Computed values

Crystal	Space group	Theory	Remark	Result
FeNiSi	Pnma, no. 62	r²SCAN	-	largest atomic moment 2.32 μB; magnetisation 0.00 T; size of the spin polarisation at Fermi level 0.00 %; lead of parallel spins over the best other order -17 meV per magnetic atom
V4Fe8Ga3Si	Pm-3m, no. 221	r²SCAN	-	energy of formation -0.21 eV/atom
Sc2Ge5	Imma, no. 74	r²SCAN	-	volume 20.7 Å³/atom
MgNbSe3	P-1	r2SCAN+rVV10	-	density 5.24 g/cm³; energy above competing phases 176 meV/atom; cohesive energy 4.36 eV/atom; states at Fermi level 0.10 per eV per atom
Hf(CO3)2	Pa-3, no. 205	r2SCAN+rVV10	-	density 4.14 g/cm³; energy above competing phases 17 meV/atom; cohesive energy 6.55 eV/atom
HfTi5Cr6Ge6	P2_1/m, no. 11	r²SCAN	-	shear modulus 80 GPa; Young's modulus 196 GPa
KMn2AsTe (001)	I4mm, no. 107	r2SCAN+rVV10	may be polar	surface energy 0.42 J/m2
NbPO5 (10-1)	C2, no. 5	r²SCAN	-	surface energy 0.71 J/m2
AgMnSbO4F2	P-1, no. 2	r2SCAN+U+rVV10	-	volume 11.5 Å³/atom
Ti3RuGa2Ge3	P2_1, no. 4	r²SCAN	the magnetic order is undecided	net moment 0.04 μB/atom
HfNb2O5	Immm	r²SCAN	-	density 7.80 g/cm³; energy above competing phases 338 meV/atom; cohesive energy 6.89 eV/atom; states at Fermi level 0.22 per eV per atom
VPd6Ag	Fm-3m, no. 225	r²SCAN	-	energy of formation -0.12 eV/atom